compound	symmetry	system	theory	remark	result
clean (100) surface of TiN	-	recoil ejection of N from the surface, kick 50° from the outward normal at a random open azimuth to the N atom, which has 5 N-Ti bonds to the surface and is outermost, 0.71 nm² cell at 0 K, one trajectory after a recoil of 12.61 eV	r²SCAN molecular dynamics	-	F<sub>restoring</sub> on N at t = 6.34 fs 0.25 eV/Å; F<sub>restoring</sub> on N at t = 12.65 fs 0.63 eV/Å; F<sub>restoring</sub> on N at t = 18.67 fs 3.15 eV/Å; F<sub>restoring</sub> on N at t = 26.6 fs 2.89 eV/Å; F<sub>restoring</sub> on N at t = 37.5 fs 1.35 eV/Å; F<sub>restoring</sub> on N at t = 51.65 fs 0.44 eV/Å
clean (10-10) surface of AlN	-	N atom (in C4H13N2Si; bonded to 2 C and Si) of reacted SiH(NMe2)3 (split into C4H13N2Si (on Al and N) and C2H6N (on Al)), θ = 1.08 nm⁻²	r²SCAN on r²SCAN+rVV10 geometries	other products may be lower	Bader atomic charge q(N) in the electronic ground state -1.56 e; Bader charge on core-ionised N, counting the hole's positive charge -1.34 e; gain in QTAIM electron population of the adsorbate due to the core hole (exaggerates the charge transfer) 0.16
Cu (111), bare	-	reaction RuCp2 → C10H9Ru* + H* (by C-H scission; RuCp2 = bis(cyclopentadienyl)ruthenium) at a full inhibitor layer of acetylacetone (enol) (bound by Hacac → C5H7O2* + ½ H2; 2.7 per nm²), in-plane cell area 1.48 nm², pressure of the gas 10 Pa	transition-state theory on rev-vdW-DF2//r²SCAN+rVV10	not checked against measurements; the inhibitors move aside, over an unknown barrier; with estimated vibrations	activation energy for reaction out of the adsorbed state from the Arrhenius equation at 250 °C 1.43 eV; log10 of the surface reaction rate constant relative to the adsorbed state, k in s⁻¹, T = 250 °C -1.1; log k<sub>b</sub> (base 10, backward reaction, s⁻¹) at 250 °C 6.4; log10 of the reaction probability at 250 °C -14.9
one platinum atom on an unsupported, defect-free monolayer of 1H-TaS<sub>2</sub>	-	-	RPBE on rev-vdW-DF2 geometries	not checked against measurements	ΔE‡ for passage through the sheet, relative to the landing site 2.49 eV; E<sub>b</sub> for penetration through the sheet, from the most stable site 2.40 eV
the gas-phase dissociation CoMe(CO)3⁺ → Co(CO)3 + CH3⁺	-	-	ωB97M-V//ωB97X-D3(BJ)	not checked against measurements; the double hybrid and the other functionals disagree	reaction energy for dissociation at 0 K 4.29 eV
baddeleyite-type HfO<sub>2</sub>	-	C<sub>O</sub> defect, C relaxed away from the three-coordinate oxygen site, resembling a vacancy–interstitial complex, +4 charge state, 1×10²⁰ defects per cm³, electron–phonon scattering not included, orientationally averaged	PBEsol (partly with r²SCAN force constants) + T-matrix and Boltzmann transport	the same calculation in r2SCAN missed its lab check on dopants that give free carriers; the defect's scattering is probably a little low; the host's anharmonic force constants fit less well than usual	suppression of the phonon thermal conductivity at 300 K 33 %; 1/κ<sub>defective</sub> − 1/κ<sub>pristine</sub> at 300 K 37 m K/kW
Cl loss from SiH<sub>2</sub>Cl* to give SiH<sub>2</sub>* and Cl* on Si-terminated C49-TiSi<sub>2</sub>(021) (a axis shortest, b axis longest)	-	-	optB88-vdW//rev-vdW-DF2	the same calculation in rev-vdW-DF2 missed its lab check	forward barrier E<sub>a</sub>,fwd, referenced to the adsorbed reactant 0.64 eV
the gas-phase dissociation InH2(OEt) → InH2 + OEt	-	-	r²SCAN-D4//ωB97X-D3(BJ)	not checked against measurements; a structure keeps a stray imaginary mode	energy required to break the bond at T = 0 K 3.10 eV
amorphous InGaZnO4 of low density (4.75 g/cm³)	-	Zn atom (bonded to 4 O; 3.96 Å from the defect) at an O vacancy holding two H (charge 0; as two H on metals; the missing O was bonded to 2 In and 1 Ga; nearest metals Ga at 1.7 Å, In at 2.0 Å, In at 2.4 Å, Ga at 3.3 Å and Zn at 3.8 Å)	LAK on r²SCAN geometries	such values missed their lab check; a learned potential made the glass	⁶⁷Zn quadrupolar coupling constant C_Q -18.2 MHz
monoclinic ZrO2	P21/c	N on O's site next to a vacancy of O, charge 0, spin 1/2, on the O site with 4 Zr at a mean 2.21 Å and the O site with 3 Zr at a mean 2.09 Å, about C1 symmetry, nucleus: Zr with 5 O at 2.09 to 2.18 Å and 1 N at 2.12 Å, 4.14 Å from the atom with the most spin	r²SCAN on HSE06 geometries	not checked against measurements	quadrupolar coupling constant of ⁹¹Zr -62.9 MHz
asymmetric CSL grain boundary in bcc Mo (Σ = 27, 35.4°, (1 -4 1)/(-11 -4 5)) with an O interstitial	-	87 sites prescreened with a machine-learned potential, this one at rank 83 from the most stable, 0.79 solute atoms per square nanometre	DFT-r2SCAN	it moved off that site as it relaxed	shortest O-Mo contact 1.94 angstrom; Bader charge on the oxygen solute -1.27 e; Voronoi volume of the O solute 10.9 Å3
(101)-oriented alpha-cristobalite SiO<sub>2</sub> with 4.9 Q3 Si-OH surface sites per nm²	-	band of the O-H stretch of OH bonded to Hf and Si (one mode per cell) at the reacting site before the step Hf-O-H* + SiCl4 → Hf-O-SiCl3* + HCl (earlier: HfCl4 binds at O-H and loses Cl as HCl, then H2O replaces the grafted group's Cl with OH, releasing HCl (three times)), A<sub>cell</sub> = 1.6 nm²	DFT-PBEsol	not checked against measurements	surface-normal component of the infrared intensity per cell 23 km/mol